Calculated properties

According to r2SCAN, Pb on Y's site in rhombohedral YOF [R-3m] has a Bader charge of the Pb atom (defect charge +1) of 2.18 e and a Bader charge of the Pb atom (defect charge -1) of 1.45 e.